hydrogen–sulfur neutral-atom pair in isolation, spin-polarized (unrestricted), lowest state found by scalar-relativistic r²SCAN => number of spin-up minus spin-down electrons with the atoms 0.6 Å apart 1, number of spin-up minus spin-down electrons with the atoms 0.7 Å apart 1, number of spin-up minus spin-down electrons with the atoms 0.8 Å apart 1, number of spin-up minus spin-down electrons with the atoms 0.9 Å apart 1, number of spin-up minus spin-down electrons with the atoms 1 Å apart 1, number of spin-up minus spin-down electrons with the atoms 1.1 Å apart 1
potassium–tellurium neutral-atom pair in isolation, spin-polarized (unrestricted), lowest state found by scalar-relativistic r²SCAN (remark: spin-contaminated, so the true ground state's may differ) => number of spin-up minus spin-down electrons with the atoms 0.25 Å apart 1
magnesium–cesium neutral-atom pair in isolation, spin-polarized (unrestricted), lowest state found by scalar-relativistic r²SCAN => number of spin-up minus spin-down electrons with the atoms 2.2 Å apart 1, number of spin-up minus spin-down electrons with the atoms 2.4 Å apart 1, number of spin-up minus spin-down electrons with the atoms 2.6 Å apart 1, number of spin-up minus spin-down electrons with the atoms 2.8 Å apart 1, number of spin-up minus spin-down electrons with the atoms 3 Å apart 1, number of spin-up minus spin-down electrons with the atoms 3.25 Å apart 1
palladium–antimony neutral-atom pair in isolation, spin-polarized (unrestricted), lowest state found by scalar-relativistic Hartree-Fock (remark: unlike r2SCAN's) => number of spin-up minus spin-down electrons with the atoms 0.35 Å apart 5, number of spin-up minus spin-down electrons with the atoms 0.45 Å apart 3, number of spin-up minus spin-down electrons with the atoms 1.8 Å apart 3, number of spin-up minus spin-down electrons with the atoms 2 Å apart 3
rhodium–mercury neutral-atom pair in isolation, spin-polarized (unrestricted), lowest state found by scalar-relativistic PBE0 (remark: unlike r2SCAN's) => number of spin-up minus spin-down electrons with the atoms 0.45 Å apart 3, number of spin-up minus spin-down electrons with the atoms 1.1 Å apart 3, number of spin-up minus spin-down electrons with the atoms 2.6 Å apart 1
krypton–antimony neutral-atom pair in isolation, spin-polarized (unrestricted), lowest state found by scalar-relativistic LDA (remark: unlike r2SCAN's) => number of spin-up minus spin-down electrons with the atoms 0.4 Å apart 1, number of spin-up minus spin-down electrons with the atoms 0.7 Å apart 1, number of spin-up minus spin-down electrons with the atoms 2.6 Å apart 1
titanium–thallium neutral-atom pair in isolation, spin-polarized (unrestricted), lowest state found by scalar-relativistic r²SCAN => number of spin-up minus spin-down electrons with the atoms 0.7 Å apart 3, number of spin-up minus spin-down electrons with the atoms 0.8 Å apart 3, number of spin-up minus spin-down electrons with the atoms 0.9 Å apart 3, number of spin-up minus spin-down electrons with the atoms 1 Å apart 3, number of spin-up minus spin-down electrons with the atoms 1.1 Å apart 3, number of spin-up minus spin-down electrons with the atoms 1.2 Å apart 5
indium–rhenium neutral-atom pair in isolation, spin-polarized (unrestricted), lowest state found by scalar-relativistic r²SCAN => number of spin-up minus spin-down electrons with the atoms 2 Å apart 4, number of spin-up minus spin-down electrons with the atoms 2.4 Å apart 4
nickel–indium neutral-atom pair in isolation, spin-polarized (unrestricted), lowest state found by scalar-relativistic Hartree-Fock (remark: unlike r2SCAN's) => number of spin-up minus spin-down electrons with the atoms 0.7 Å apart 3, number of spin-up minus spin-down electrons with the atoms 1.2 Å apart 3, number of spin-up minus spin-down electrons with the atoms 1.3 Å apart 3, number of spin-up minus spin-down electrons with the atoms 1.5 Å apart 3, number of spin-up minus spin-down electrons with the atoms 1.6 Å apart 3, number of spin-up minus spin-down electrons with the atoms 1.8 Å apart 3
an isolated pair of neutral Ti and Ni atoms, lowest electronic state found, spin-unrestricted by scalar-relativistic Hartree-Fock (remark: unlike r2SCAN's) => number of spin-up minus spin-down electrons with the atoms 0.35 Å apart 2, number of spin-up minus spin-down electrons with the atoms 1.3 Å apart 0.00, number of spin-up minus spin-down electrons with the atoms 1.5 Å apart 0.00, number of spin-up minus spin-down electrons with the atoms 1.6 Å apart 0.00, number of spin-up minus spin-down electrons with the atoms 1.8 Å apart 0.00
an isolated pair of neutral Ag and Lu atoms, lowest electronic state found, spin-unrestricted by scalar-relativistic r²SCAN (remark: spin-contaminated, so the true ground state's may differ) => number of spin-up minus spin-down electrons with the atoms 0.4 Å apart 0.00
an isolated pair of neutral Mo and Ir atoms, lowest electronic state found, spin-unrestricted by scalar-relativistic PBE0 (remark: unlike r2SCAN's) => number of spin-up minus spin-down electrons with the atoms 0.35 Å apart 3, number of spin-up minus spin-down electrons with the atoms 0.45 Å apart 5
an isolated pair of neutral Al and Cs atoms, lowest electronic state found, spin-unrestricted by scalar-relativistic PBE0 (remark: unlike r2SCAN's) => number of spin-up minus spin-down electrons with the atoms 0.8 Å apart 2, number of spin-up minus spin-down electrons with the atoms 1 Å apart 2
argon–antimony neutral-atom pair in isolation, spin-polarized (unrestricted), lowest state found by scalar-relativistic Hartree-Fock (remark: unlike r2SCAN's) => number of spin-up minus spin-down electrons with the atoms 0.45 Å apart 3, number of spin-up minus spin-down electrons with the atoms 2.4 Å apart 3
neon–yttrium neutral-atom pair in isolation, spin-polarized (unrestricted), lowest state found by scalar-relativistic ωB97M-V (remark: unlike r2SCAN's) => number of spin-up minus spin-down electrons with the atoms 0.9 Å apart 1
nitrogen–hafnium neutral-atom pair in isolation, spin-polarized (unrestricted), lowest state found by scalar-relativistic r²SCAN (remark: spin-contaminated, so the true ground state's may differ) => number of spin-up minus spin-down electrons with the atoms 0.9 Å apart 1
helium–nickel neutral-atom pair in isolation, spin-polarized (unrestricted), lowest state found by scalar-relativistic r²SCAN => number of spin-up minus spin-down electrons with the atoms 0.05 Å apart 0.00, number of spin-up minus spin-down electrons with the atoms 0.07 Å apart 0.00, number of spin-up minus spin-down electrons with the atoms 0.1 Å apart 0.00, number of spin-up minus spin-down electrons with the atoms 0.125 Å apart 0.00, number of spin-up minus spin-down electrons with the atoms 0.15 Å apart 0.00, number of spin-up minus spin-down electrons with the atoms 0.2 Å apart 0.00
an isolated pair of neutral Na and Rb atoms, lowest electronic state found, spin-unrestricted by scalar-relativistic PBE0 (remark: unlike r2SCAN's) => number of spin-up minus spin-down electrons with the atoms 0.3 Å apart 2, number of spin-up minus spin-down electrons with the atoms 0.35 Å apart 2, number of spin-up minus spin-down electrons with the atoms 0.4 Å apart 2, number of spin-up minus spin-down electrons with the atoms 0.45 Å apart 2, number of spin-up minus spin-down electrons with the atoms 0.5 Å apart 2, number of spin-up minus spin-down electrons with the atoms 0.6 Å apart 2
zinc–xenon neutral-atom pair in isolation, spin-polarized (unrestricted), lowest state found by scalar-relativistic r²SCAN (remark: spin-contaminated, so the true ground state's may differ) => number of spin-up minus spin-down electrons with the atoms 0.6 Å apart 0.00
zinc–antimony neutral-atom pair in isolation, spin-polarized (unrestricted), lowest state found by scalar-relativistic Hartree-Fock (remark: unlike r2SCAN's) => number of spin-up minus spin-down electrons with the atoms 0.3 Å apart 3, number of spin-up minus spin-down electrons with the atoms 0.35 Å apart 3, number of spin-up minus spin-down electrons with the atoms 2 Å apart 3, number of spin-up minus spin-down electrons with the atoms 2.2 Å apart 3
an isolated pair of neutral Mo and Re atoms, lowest electronic state found, spin-unrestricted by scalar-relativistic r²SCAN (remark: spin-contaminated, so the true ground state's may differ) => number of spin-up minus spin-down electrons with the atoms 0.4 Å apart 1, number of spin-up minus spin-down electrons with the atoms 0.9 Å apart 1, number of spin-up minus spin-down electrons with the atoms 2 Å apart 1
carbon–silicon neutral-atom pair in isolation, spin-polarized (unrestricted), lowest state found by scalar-relativistic MP2 (remark: less sure, as one determinant describes the pair poorly; unlike r2SCAN's) => number of spin-up minus spin-down electrons with the atoms 1.3 Å apart 2
an isolated pair of neutral Ca and I atoms, lowest electronic state found, spin-unrestricted by scalar-relativistic r²SCAN => number of spin-up minus spin-down electrons with the atoms 0.25 Å apart 1, number of spin-up minus spin-down electrons with the atoms 0.3 Å apart 3, number of spin-up minus spin-down electrons with the atoms 0.35 Å apart 1, number of spin-up minus spin-down electrons with the atoms 0.4 Å apart 1, number of spin-up minus spin-down electrons with the atoms 0.45 Å apart 1, number of spin-up minus spin-down electrons with the atoms 0.5 Å apart 1
an isolated pair of neutral Sr atoms, lowest electronic state found, spin-unrestricted by scalar-relativistic r²SCAN => number of spin-up minus spin-down electrons with the atoms 0.35 Å apart 0.00, number of spin-up minus spin-down electrons with the atoms 0.4 Å apart 0.00, number of spin-up minus spin-down electrons with the atoms 0.45 Å apart 0.00, number of spin-up minus spin-down electrons with the atoms 0.5 Å apart 2, number of spin-up minus spin-down electrons with the atoms 0.6 Å apart 0.00, number of spin-up minus spin-down electrons with the atoms 0.7 Å apart 0.00